- conversion of surface-bound Al(CH3)3 and MoO2I2 into surface-bound Al(CH3)3I and MoO2I on Mo(110): optB88-vdW//rev-vdW-DF2 (remark: this method puts whole depositions too far uphill; an adsorbate has partly split; a pose with a barely broken bond is lower; a bond is so stretched that an adsorbate may be little more than its pieces) reaction energy (each species adsorbed separately) 0.74 eV